Within DD-PBE0 on HSE06 geometries, Mn on Ga's site next to interstitial F in wurtzite GaN (P63mc) (charge 0, spin 3/2, about Cs symmetry, nucleus: Ga with 4 N at 1.93 to 1.96 Å, 3.19 Å from the atom with the most spin, mean of 2 alike) (remark: the isotropic part lacks core polarization) is found to have an isotropic hf interaction constant a of ⁶⁹Ga of 19.7 MHz and an anisotropic part (A∥ − a_iso)/2 of the ⁶⁹Ga hyperfine interaction of 0.56 MHz.

Within PBEsol on HSE06 geometries, Be on Ga's site in β-Ga2O3 (C2/m) (charge 0, spin 1/2, on the Ga site with 4 O at a mean 1.84 Å, about Cs symmetry, nucleus: Ga with 4 O at 1.83 to 1.88 Å, 4.38 Å from the atom with the most spin) (remark: the isotropic part lacks core polarization) is found to have an isotropic hf interaction constant a of ⁶⁹Ga of -3.78 MHz and an anisotropic part (A∥ − a_iso)/2 of the ⁶⁹Ga hyperfine interaction of 0.18 MHz.